Calculated properties

crystal & space group & case & theory & calculated band gap [eV] \\
\hline
Cr2InGaO8 & Imm2 & on the lattice of Mo2InGaO8 & DFT-PBEsol & 0.00 \\
HfCuSn & P63mc, hexagonal & - & DFT (LDA) & 0.00 \\